[WC] Mn2BiAs(11-20) surface in P-6m2, hexagonal, 5.7 Å thick film (remark: doubtful: it includes the strain energy of another functional's geometry): surface formation energy = 1.16 J m⁻²
[GGA-PBEsol] In2GaPAs2 in Imm2, (010) surface, 4.2 Å film: calculated smallest direct gap = 0.969 eV
[GGA-PBE] Ti3WC2 in Ima2, orthorhombic, boron dopant on a carbon site (B_C) (next to 4 Ti and 2 W), sublattice concentration 1/8: mean density of states in a window of roughly ±0.4 eV centred on EF = 0.679 states/eV per atom
[r2SCAN+D3(BJ)] HfNbS4 in P-3m1, trigonal, nitrogen dopant on a sulfur site (N_S) (next to 3 Hf), 25% N-doped: mean density of states in a window of roughly ±0.4 eV centred on EF = 0.559 states/eV per atom
[GGA-PBE] TaMoS4, iron dopant on a molybdenum site (Fe_Mo) in a sheet, 25% Fe-doped (remark: doubtful): mean density of states in a window of roughly ±0.4 eV centred on EF = 0.280 states/eV per atom
[DFT-LDA] ordered LuSi2Ta0.5Nb0.5O8 in P-4m2, tetragonal (remark: doubtful: it includes the strain energy of another functional's geometry): formation energy = -3.38 eV per atom
[GGA-PBE] Li8H6O6BrCl in Pm, monoclinic: average volume per atom = 11.9 Å^3/atom
[r²SCAN] TiSi, (010) slab, roughly 8 Å in thickness, outermost Ti sites occupied by Ta: mean density of states in a window of roughly ±0.2 eV centred on EF = 0.630 states/eV per atom